DFT results

Formula	Symmetry	Case	Functional	Remark	Surface energy γ [J/m2]
Cs2Cd6Te7	P42nm, no. 102	(201) face	r2SCAN+rVV10	perhaps lowered by a distortion	0.4
PbY8Ta3O21	C2, no. 5	(11-1) face	r2SCAN meta-GGA	-	1.1
FeSb8(BF4)7F36	Pm, no. 6	(010) face	r2SCAN+rVV10	-	0.1
ZnAl2Te2Se2	C2	(011) surface	r2SCAN+rVV10	-	0.6
COS	R3m	(11-20) surface	r2SCAN+rVV10	-	0.1
LaMoB4	Pbam	(211) surface	r2SCAN meta-GGA	-	2.2
Pd2Pt3Al2	Ibam	(130) surface	r2SCAN meta-GGA	-	1.6
Hf6(CN2)C2N3	P-3m1, no. 164	(01-13) face	r2SCAN meta-GGA	-	1.7
Hg2Ta2O7	Fd-3m, no. 227	(311) face	r2SCAN meta-GGA	-	1.3
TlGaF4	I4/mcm, no. 140	(001) face, alt. termination	r2SCAN meta-GGA	may be polar	1.8
CdZn7Se8	F-43m, no. 216	(110) face	r2SCAN meta-GGA	-	0.4
Y4RhSn4	C2/m, no. 12	(10-1) face	r2SCAN meta-GGA	-	1.0
Nb5WOs2	R-3m	(10-10) surface	r2SCAN meta-GGA	-	3.0
defect chalcopyrite CdAl2S4	I-4, no. 82	(101) face	r2SCAN+rVV10	may be polar	0.8
NiSnGe2As4	I-42m	(110) surface, no spin	r2SCAN+rVV10	-	0.7
Li9Ir8Al19	P-31m, no. 162	(11-22) face	r2SCAN meta-GGA	-	1.4